At the PET-OMat-S (machine-learned potential) level, CoFe13Ir2 in #123 shows an E_f of -0.03 eV/atom.
According to PBEsol, a (10-10)-oriented surface of Al3IrTa2 in #194 (8.9 Å film) has a work function Φ of 4.05 eV.